DFT results

With HSE06, we obtain for vanadium substituting for silicon in 4H-silicon carbide (space group P63mc) (4H polytype, quasi-cubic Si site, q = -1, spin moment 2 μB) (remark: from a small supercell, whose images affect the defect strongly) a shortest V–C distance around V (×3) of 2.00 Å, a stretching force constant between vanadium and each of its 3 nearest carbon atoms of 10.7 eV/Å², a V–C distance (4th nearest C atom) of 2.05 Å and a k_stretch(V–C) for the 4th nearest C of 8.7 eV/Å².